We ran r2SCAN on Ni incorporated on the Rh sublattice (Ni_Rh) (14-fold site) in tetragonal Hf₄Rh₃Zn in I4/mmm (substituted fraction x = 1/12) and found that its density of states within about 0.4 eV of the Fermi level is 0.648 states/eV per atom.
When La4Ge3 in I-43d is calculated with LDA (remark: doubtful), the density of states within about 0.4 eV of the Fermi level is 0.576 states/eV per atom.
We ran r2SCAN+D3(BJ) on monoclinic NbWMo₂Te₈ in Pm and found that its density of states within about 0.4 eV of the Fermi level is 0.327 states/eV per atom.
When P substituting for N (next to 3 Mo and 2 Zr) in ZrMoN2 in P-6m2 (1 in 16) is calculated with r2SCAN, the density of states within about 0.4 eV of the Fermi level is 0.415 states/eV per atom.